Ge2SiN4 in P21/m, -2% uniaxial strain along [100] | HSE06@PBE | theoretical Eg (direct): 4.369 eV
Cs₃MnBr₅ (cesium manganese bromide) in No. 140 | HSE06 | theoretical band-gap energy: 4.92 eV
Ge₂HfN₈Si₃ in No. 5, ε_biax = -3% in the (001) plane | MACE-MPA-0 (machine-learned potential) | cell volume per atom: 10.7 Å3/atom
lonsdaleite (C) in No. 194 | rSCAN (remark: without LO-TO splitting) | top zone-centre optical mode: 1335 cm-1 [expt.: C (diamond, Fd-3m): highest zone-centre phonon 1332 cm⁻¹ (single crystal, Raman)]